Calculated properties

1. CaMgRh₂Ge₂ (P4mm): r2SCAN ratio of absorption cross-section to particle volume for a small sphere suspended in water at wavelengths of 400 to 700 nm 17 μm²/μm³, ratio of absorption cross-section to particle volume for a small sphere suspended in water at wavelengths of 700 to 1350 nm 6.8 μm²/μm³
2. CsCu2BrCl2 (P21/m): r2SCAN+rVV10 shear modulus 8.9 GPa, Young modulus 23.4 GPa, Poisson's ratio σ 0.31, calculated density 4.46 g/cm3, incompressibility K 20.5 GPa, elastic anisotropy (universal index) 0.86